DFT results

crystal & symmetry & method & mixing energy relative to ScTaO$_4$ and ScNbO$_4$ in the I$\bar{4}$m2 structure [meV atom⁻¹] \\
\hline
Sc2TaNbO8 & C222 & r2SCAN & 0.346 \\